When a substrate-free Hf0.5Zr0.5O2 film 6 cation layers thick, cut parallel to the (001) plane of the tetragonal P42/nmc crystal (indexed on a 3.6 × 3.6 × 5.2 Å cell, Hf and Zr in alternate planes, with 1 × (O replaced by 2 Cl) on each face per 26 Å² cell) is calculated with one-shot HSE06 on r²SCAN+rVV10 orbitals and geometries (remark: not checked against measurements; the film left that phase as it relaxed, and what it became depends on the search; the k-mesh can miss a band edge), the ionization energy averaged over both surfaces is 9.01 eV, the electron affinity averaged over both surfaces is 3.74 eV and the calculated band gap (counting any surface states) is 5.27 eV. We ran HSE06 on r²SCAN+rVV10 geometries on a substrate-free ZrO2 film 6 cation layers thick, cut parallel to the (001) plane of the tetragonal P42/nmc crystal (indexed on a 3.6 × 3.6 × 5.2 Å cell, with 2 H2O taken up on each face per 26 Å² cell) (remark: not checked against measurements; the film left that phase as it relaxed, and what it became depends on the search; sensitive to the arrangement of H; the k-mesh can miss a band edge) and found that its ionization energy averaged over both surfaces is 7.36 eV, its electron affinity averaged over both surfaces is 1.81 eV and its calculated band gap (counting any surface states) is 5.54 eV.